Simulation summary

r2SCAN+SOC predicts that the (100) surface of TaMo2 (Fmmm) (7.9 Å film) has a density of states within about 0.2 eV of the Fermi level of 1.059 states/eV per atom.
GGA-PBEsol gives O$_2$Ru (001) (P4$_2$/mnm) (6.2 Å film) a density of states within about 0.2 eV of the Fermi level of 0.606 states/eV per atom.
DFT-LDA gives the (100) surface of Zr3Si2 (P4/mbm) (7.1 Å film) a density of states within about 0.2 eV of the Fermi level of 1.131 states/eV per atom.
LDA+SOC predicts that AsNRu (Pmn2$_1$) (remark: doubtful) has a density of states within about 0.2 eV of the Fermi level of 0.111 states/eV per atom.
GGA-PBEsol gives Ga$_2$Y (11$\bar{2}$0) (P6/mmm) (12.7 Å film) a density of states within about 0.2 eV of the Fermi level of 0.645 states/eV per atom.
PBE+D3(BJ) predicts that a two-dimensional (2D) nanosheet of As$_4$I$_3$P$_3$ (Cm) (1 layer) has a density of states within about 0.2 eV of the Fermi level of 0.377 states/eV per atom.
GGA-PBEsol gives AuCu3-type Ga$_3$Lu (111) (4.8 Å film) (remark: doubtful) a density of states within about 0.2 eV of the Fermi level of 0.543 states/eV per atom.
GGA-PBEsol predicts that a film with its surfaces parallel to the (100) planes of O$_2$Si (about 8 Å thick, with Se for the outermost O) (remark: doubtful) has a density of states within about 0.2 eV of the Fermi level of 0.105 states/eV per atom.
r²SCAN predicts that fcc Co (remark: doubtful) has a density of states within about 0.2 eV of the Fermi level of 2.014 states/eV per atom and a mean Fermi velocity of 3.243 10⁵ m/s.
GGA-PBE gives the (11-20) surface of CoNiSi4 (R-3m) (3.8 Å film) (remark: doubtful) a density of states within about 0.2 eV of the Fermi level of 0.506 states/eV per atom.
r²SCAN predicts that the (010) surface of TiSi (Cmmm) (6.3 Å film) has a density of states within about 0.2 eV of the Fermi level of 0.693 states/eV per atom.
RPBE gives Mo (001) (9.4 Å film) a density of states within about 0.2 eV of the Fermi level of 0.930 states/eV per atom.
AM05 gives bcc Ta (001) (16.4 Å film) a density of states within about 0.2 eV of the Fermi level of 1.099 states/eV per atom.
r²SCAN gives AlN$_4$Ti$_3$ (11$\bar{2}$0) (P3m1) (6.4 Å film) a density of states within about 0.2 eV of the Fermi level of 0.336 states/eV per atom.
PW91 gives β-AgLi (110) (Pm$\bar{3}$m) (11.1 Å film) a density of states within about 0.2 eV of the Fermi level of 0.298 states/eV per atom.
PBE+SOC predicts that hexagonal diamond Sn (0001) (18.9 Å film, hydrogen-capped) (remark: doubtful) has a density of states within about 0.2 eV of the Fermi level of 0.026 states/eV per atom.
GGA-PBEsol gives FeMn$_3$Te$_4$ (P$\bar{3}$m1) a density of states within about 0.2 eV of the Fermi level of 0.763 states/eV per atom, a spin polarisation near the Fermi level of -9.30 % and a largest spin moment on one atom of 3.450 μB.
GGA-PBE gives L12 Al$_3$Hf (111) (21.1 Å film) a density of states within about 0.2 eV of the Fermi level of 0.401 states/eV per atom.
DFT-LDA predicts that NbW$_2$ (010) (Fmmm) (11.4 Å film) has a density of states within about 0.2 eV of the Fermi level of 0.801 states/eV per atom.
DFT-LDA gives IrSi$_2$ (Fm$\bar{3}$m) a density of states within about 0.2 eV of the Fermi level of 0.346 states/eV per atom and a mean Fermi velocity of 8.024 10⁵ m/s.
GGA-PBEsol predicts that C$_2$HfZr (P$\bar{6}$m2) has a density of states within about 0.2 eV of the Fermi level of 0.138 states/eV per atom.
GGA-PBE predicts that B2 AlNi (110) (Pm$\bar{3}$m) (4.1 Å film) has a density of states within about 0.2 eV of the Fermi level of 0.696 states/eV per atom.
GGA-PBEsol gives IrTe$_2$ (001) (C2/m) (8.8 Å film) a density of states within about 0.2 eV of the Fermi level of 0.315 states/eV per atom.
GGA-PBEsol gives the (010) surface of In2GaN2As (Imm2) (7.5 Å film) a density of states within about 0.2 eV of the Fermi level of 0.177 states/eV per atom.